Formula & Space group & Method & Mean Bader effective charge QB of Y [e] & Mean Bader effective charge QB of I [e] & Mean Bader effective charge QB of Cl [e] \\
\hline
YICl2 & C2/m & r2SCAN+rVV10 & 2.11 & -0.64 & -0.74 \\